First-principles data

crystal; system; functional; remark; log10 of the reactive sticking probability at 300 °C, assuming no blocking by the layer
elementary step C2H2* → CHC* + H* on O-covered Mo(110) with 10.7 preadsorbed O atoms per nm²; 1.12 nm² cell; harmonic transition-state theory on rev-vdW-DF2; "this method missed its lab check on clean surfaces' barriers; the layer has a lower arrangement that the search missed; the layer rearranges into a higher form than its reference, and a lower one may exist; any barrier to entering the layer is left out"; 0.0
the reaction Ru(Me-amd)2(CO)2* → Ru(CH3NC(CH3)NCH2)(Me-amd)(CO)2* + H* on Ru(0001) precovered with 5.0 O per nm²; 1.59 nm² cell, Me-amd: N,N'-dimethylacetamidinate; harmonic transition-state theory on RPBE//rev-vdW-DF2; may be too fast, as any rise to the separated fragments isn't counted; -21.9